[r2SCAN+rVV10//rev-vdW-DF2] *SiHF → *SiH + *F over Ir(111) (remark: the same calculation in rev-vdW-DF2 missed its lab check): activation barrier from the adsorbed reactant = 1.15 eV
[r2SCAN] an O vacancy in a stack of amorphous Al2O3 between TiN(001) electrodes, 8.7 Å from the electrode's outer plane at interface 2, in the amorphous Al2O3, at a site bonded to 3 Al, 8.6×10¹³ per cm² (remark: one site in one model): charge state at the electrode's Fermi level = 0.00 e, number of Bader electrons that the electrode gains from the defect = 0.00, shortest distance across the vacancy, Al-Al = 2.90 Å
[r2SCAN + Boltzmann transport with a constant mean free path] antiperovskite InY₃C, r2SCAN-relaxed structure (remark: this method missed its lab check; its Fermi surface is small, so slight doping could change this greatly): apparent carrier density from the size of the mean Hall coefficient at 295 K = 0.0322 ×10²² cm⁻³, Hall mobility at 295 K per nm of mean free path = 7.18 cm²/(V s)
[r2SCAN] Sb substituting for Si at the coincidence interface of B20 CoSi(001) with Ta-terminated WC-type TaN(0001), one solute atom per 1.54 nm², matched at 8:21 surface cells, rotated by 0°, TaN strained by -0.5% and -1.5% (remark: this method missed its lab check; an idealized interface, with no sites tried inside the TaN; the host has moments that may be an artifact; the interface was relaxed in a higher electronic state; the conductor would break within itself first): Rice-Wang change in the work of separation per solute atom (negative if embrittling) (solute on the TaN fracture surface) = -1.88 eV, change in the work of separation per area (solute on the TaN fracture surface) = -0.20 J/m²
[r2SCAN+rVV10] wurtzite BeO with Zn on 50% of the cation sites, stress-free, one quasi-random Be24Zn24O48 cell: volume per cation site = 18.13 Å³, c/a ratio = 1.604, mean internal parameter u = 0.3795
[ωB97X-D3(BJ)] gaseous [LiF]2, name: lithium fluoride dimer: zero-point energy = 0.196 eV
[TASK on r2SCAN geometries] silicon (space group Fd-3m) substitutionally doped with aluminum to 2.3×10²⁰ atoms/cm³ (0.463 atomic percent), regularly spaced neutral dopants, constrained to the pristine r2SCAN cell, no SO coupling (remark: not checked against measurements): dopant scattering potential for holes (rms matrix element times cell volume, between states 0.39 Å⁻¹ apart and 0.12 eV from the band edge) = 120 eV Å³
[r2SCAN+rVV10] 6-atom Cu cluster on the bare GaN(10-10) surface, minimum-energy surface-parallel geometry: shortest Cu-Cu distance within the cluster = 2.34 Å, shortest distance to a surface N atom = 1.88 Å, net Bader charge on the cluster = 0.63 e, net Hirshfeld spin moment on the cluster = 0.0 μB, adhesion energy against the free cluster frozen in this shape (positive if bound) = 8.26 eV
[r2SCAN+rVV10//rev-vdW-DF2] Mo(CH2CHCH2)(CO)2* → Mo(CO)2* + CH2CHCH2* on Mo(110) (remark: the same calculation in rev-vdW-DF2 missed its lab check; the barrier may be too low, as DFT didn't follow the whole path): activation barrier from the adsorbed reactant = 0.68 eV
[PBE0-D3(BJ)/SMD//B3LYP-D4] Si(OH)₃-NH₂ + N(CH₃)₄⁺/OH⁻ reaction in water (Si–N cleavage, silicon nitride cluster model), associative route in 1 M pre-associated etchant with 3 extra explicit solvent waters (remark: this method missed its lab check): Gibbs energy of the reactant complex relative to the separated reactants (25 °C) = -13.7 kJ/mol, Gibbs energy of the first transition state relative to the separated reactants (Si-O forms, 25 °C) = 40.5 kJ/mol, Gibbs energy of the first intermediate relative to the separated reactants (adduct, 25 °C) = 20.9 kJ/mol, Gibbs energy of the second transition state relative to the separated reactants (H transfer, 25 °C) = 23.5 kJ/mol, Gibbs energy of the second intermediate relative to the separated reactants (adduct, 25 °C) = 1.4 kJ/mol, Gibbs energy of the third intermediate relative to the separated reactants (adduct, 25 °C) = -5.1 kJ/mol
[HISS] substitutional N at the O site in low-density amorphous InGaZnO₄ (ρ = 4.75 g/cm³), O site originally coordinated by Zn (2.06 Å) and two In (2.07 and 2.09 Å) (remark: a learned potential made the glass; not checked against measurements, and a related check on crystals missed; one site in one model): transition level below conduction band (+1/-1) = 1.22 eV, transition level above valence band (+1/-1) = 1.83 eV
[r2SCAN + T-matrix and Boltzmann transport] carbon (C) (space group Fd-3m, No. 227), substitutional Gd impurity (Gd_C), defects of charge -1, ignoring scattering from mobile carriers (remark: this method missed its lab check on dopants that give free carriers): lattice thermal conductivity at 300 K (1e17 defects/cm³) = 2270 W/(m K), lattice thermal conductivity at 300 K (1e18 defects/cm³) = 2050 W/(m K), lattice thermal conductivity at 300 K (1e19 defects/cm³) = 1300 W/(m K), lattice thermal conductivity at 300 K (1e20 defects/cm³) = 349 W/(m K), lattice thermal conductivity at 300 K (1e21 defects/cm³) = 61.4 W/(m K)
[scalar-relativistic PBE0] pair of neutral B and Cs atoms in vacuum, lowest electronic state found, relative to the separated-atom limit (remark: not checked against measurements): interaction energy (0.2 Å apart) = 5257.7 eV, interaction energy (0.25 Å apart) = 3273.2 eV, interaction energy (0.3 Å apart) = 2161.2 eV, interaction energy (0.35 Å apart) = 1508.2 eV, interaction energy (0.4 Å apart) = 1097.5 eV, interaction energy (0.5 Å apart) = 618.6 eV
[rev-vdW-DF2] R-stacked bilayer MoSe₂ sliding from the AbA BcB to the AbA CaC configuration, compressive normal stress of 8 GPa across the layers, letters run bottom to top, capital letters denote anions (remark: the same calculation in r2SCAN+rVV10 missed its lab check; sensitive to the choice of valence shells): width of a shear domain wall (Frenkel-Kontorova model) = 1.89 nm
[r2SCAN-D4//ωB97X-D3(BJ)] the gas-phase dissociation NH2OH → HONH + H, parent molecule: hydroxylamine (remark: not checked against measurements): bond dissociation energy at 0 K = 3.35 eV
[rev-vdW-DF2] Cl in place of one N atom in the top plane of the N-terminated ε-TaN(10-11) surface, Cl relaxes off the site (remark: metastable, as the impurity lies lower away from the site): height of Cl above the clean surface's top atoms = 1.33 Å, displacement of Cl from the lattice site = 1.68 Å, distance from Cl to the nearest Ta = 2.47 Å, Bader charge of Cl = -0.66 e, largest displacement of a host atom = 0.18 Å
[HSE06-D3(BJ)//r2SCAN+rVV10] β-Si3N4(0001) with 6.0 OH and 6.0 NH per nm², (2,4-dimethylpentadienyl)(ethylcyclopentadienyl)ruthenium adsorbed, 1.50 nm² cell (remark: not checked against measurements; the slab has a lower form): molecular adsorption energy (negative if bound) = -1.06 eV
[r2SCAN+rVV10] phosphosilicate glass (PSG) with P:Si = 1:8 (Si₃₂P₄O₇₄ model), reaction P=O + HF → P(F)-OH of one molecule with one P=O bond, for a typical P=O bond of 1.45 Å, d(P–O) = 1.45, 1.55, 1.55, 1.59 Å at the attacked P, doubly bonded O coordinated to 1 P (remark: this method missed its lab check on reaction energies; the glass is a bond-switching model): free energy of reaction (each gas at 1 bar, 25 °C) = 0.60 eV, free energy of reaction (each gas at 1 bar, 400 °C) = 1.20 eV, free energy of reaction (each gas at 1 bar, 900 °C) = 1.97 eV
[B3LYP-D4/C-PCM] wet-etch step in which aqueous OH⁻ breaks the In-P bond of the InP cluster model InCl₂(H₂O)-PH₂, 3 additional explicit water molecules, 1 M etchant, hydrolysis (remark: this method missed its lab check; the metal has fewer neighbors than in many solids, so may react far more easily than its film; the metal may hold too few waters; ωB97M-V's barriers on metals are below measured ones): Gibbs energy rise at 25 °C (between the two points that set ωB97M-V's barrier) = 99.8 kJ/mol
[HSE06 on r2SCAN geometries] SiGe (F-43m) at a substitutional P doping level of 8.7×10²⁰ cm⁻³ (Ge-site dopant fraction x = 3.7%), periodically doped ordered alloy, neutral impurities, r2SCAN cell parameters from before doping, excluding SOC (remark: not checked against measurements): energy of the conduction valley at L relative to the band edge (undoped host) = 0.430 eV, change on doping in the energy of the conduction valley at L relative to the band edge = -0.021 eV
[transition-state theory on optB88-vdW//r2SCAN+rVV10] clean TiN (100) facet, reaction Ru(EtCp)2 → C14H17Ru* + H* (by C-H scission, on the surface's metal atoms; Ru(EtCp)2 = bis(ethylcyclopentadienyl)ruthenium) at a full inhibitor layer of hexamethyldisilazane (bound by SiMe3(NHSiMe3) → Si2C6H18N* + ½ H2; 1.7 per nm²), less one molecule per cell,, in-plane cell area 1.78 nm², pressure of the gas 10 Pa (remark: not checked against measurements; from a constrained structure, not a true saddle; with estimated vibrations): Arrhenius activation energy of the reaction from the adsorbed state (250 °C) = 0.95 eV, log10 of the rate constant of the reaction from the adsorbed state in s⁻¹ (250 °C) = 4.3, log10 of the reaction probability per collision (250 °C) = -0.8
[PBEsol + non-self-consistent spin-orbit coupling on rescaled r2SCAN geometries] Nb (space group Im-3m), free-standing 0.5 nm thick (100) film, 3 atomic layers, 300 K, current along [011] (remark: not checked against measurements): ballistic conductance per width (Fermi level shifted by -0.2 eV) = 8.67 G₀/nm, ballistic conductance per width (Fermi level shifted by -0.1 eV) = 8.34 G₀/nm, ballistic conductance per width (Fermi level shifted by +0.1 eV) = 5.62 G₀/nm, ballistic conductance per width (Fermi level shifted by +0.2 eV) = 4.44 G₀/nm
[HSE06 on r2SCAN geometries] amorphous In-Ga-Zn oxide (In:Ga:Zn = 1:1:2), O atom (bonded to 1 In and 3 Zn; 3.92 Å from the defect) at interstitial H (charge -1; as a hydroxyl; nearest metals Zn at 2.4 Å, Zn at 2.5 Å, Zn at 2.6 Å, In at 2.8 Å and Zn at 3.1 Å) (remark: such values missed their lab check; a learned potential made the glass; it may ionize in a larger cell; metals trap two of the electrons, and in HSE06 such forms are almost never as stable as charge +1; the sign means little, as η is near 1): quadrupole coupling C_Q of ¹⁷O = 2.78 MHz
[PBEsol] nickel (Ni) (space group Fm-3m, No. 225), sheared along [1-10] on (110), cell otherwise free to relax: volume change (at 19.2% shear strain) = 0.7 %, volume change (at 21% shear strain) = 0.8 %